DFT results

Q: What does DFT (PBEsol) give for Hg2SSe in P-4m2?
A: The lattice constant a is 4.250 Å and the lattice constant c is 6.011 Å.

Q: What does DFT (r2SCAN) give for Ti on the Zr site (Ti_Zr) in ordered Hf0.5Zr0.5N in P-6m2 (sublattice concentration 1/9)?
A: The lattice constant a is 3.147 Å, the lattice constant c is 5.438 Å, the mean distance from the doped site to its 6 nearest neighbours is 2.245 Å and the change in volume per atom is -1.038 %.